{"formula": "sapphire (alumina)", "case": "vacant aluminum site, charge +1, spin 1, about C1 symmetry, nucleus: Al with 6 O at 1.81 to 2.00 Å, 1.93 Å from the atom with the most spin", "xc": "r2SCAN on HSE06 geometries", "remark": "the state is in doubt; the isotropic part lacks core polarization", "a_iso(²⁷Al) [MHz]": -9.46, "²⁷Al anisotropic hyperfine constant b (A∥ = a + 2b) [MHz]": 0.49}
{"formula": "AlN (aluminum nitride)", "case": "chlorine-for-nitrogen substitution, charge -1, spin 1/2, about Cs symmetry, nucleus: Al with 4 N at 1.83 to 1.90 Å, 5.22 Å from the atom with the most spin, mean of 4 alike", "xc": "DD-PBE0 on HSE06 geometries", "remark": "the isotropic part lacks core polarization", "a_iso(²⁷Al) [MHz]": 18.5, "²⁷Al anisotropic hyperfine constant b (A∥ = a + 2b) [MHz]": 0.92}